Computed values

Crystal	Space group	System	Method	Remark	Result
Ba4SbI5	#12	-	PET-MAD-S 1.6 (machine-learned potential)	doubtful	lowest zone-center optical phonon frequency (negative if imaginary) 16.60 cm⁻¹
MoMnFeGa	#216	-	MACE-MPA-0 (machine-learned potential)	-	lowest zone-center optical phonon frequency (negative if imaginary) 180.1 cm⁻¹
Co4Ni(010) surface	#71	7.0 Å slab	PBEsol+DMFT	-	calculated Eg 0.00 eV
ordered Hf0.5Ti0.5Se2	#74	neutral F_i defect, vs. pure elements, 24 atoms/cell	mBEEF	doubtful: it includes the strain energy of another functional's geometry	energy of formation -0.15 eV
L10 NiPt	-	Cd_Pt defect, dopant: Cd, 25%	DFT-PBEsol	doubtful	DOS near EF (about ±0.4 eV) 1.305 states/eV per atom; spin polarization near the Fermi level -23.32 %; net spin magnetic moment per cell 2.098 Bohr magnetons; max. atomic spin moment ms 0.403 Bohr magnetons
In5GaP6	#21	-	SOGGA	-	calculated maximum bandgap in the neighbourhood of the Fermi energy 0.652 eV; calculated ε(lowest unoccupied) − ε(highest occupied) 0.652 eV
ZrCuGaGe	#129	-	DFT-r2SCAN	-	lattice parameter a 3.830 Å; unit-cell edge length c 9.013 Å
CdSbSe2I	C2/m	neutral I vacancy, 30-atom cell	DFT (LDA)	-	calculated maximum bandgap in the neighbourhood of the Fermi energy 0.928 eV; calculated ε(lowest unoccupied) − ε(highest occupied) 0.000 eV